{"formula": "reaction RuO(chd)* → Ru(chd)* + O* on Ru(10-15)", "case": "chd: 1,3-cyclohexadiene", "xc": "harmonic transition-state theory on optB88-vdW//rev-vdW-DF2", "remark": "the same calculation in rev-vdW-DF2 missed its lab check on barriers", "log10 of the forward rate constant in s⁻¹ at 200 °C": 7.5, "log10 of the forward rate constant in s⁻¹ at 300 °C": 8.6, "log10 of the forward rate constant in s⁻¹ at 400 °C": 9.4, "common logarithm of the rate constant of the back reaction in s⁻¹ per site, at 300 °C and unit coverages": 3.8}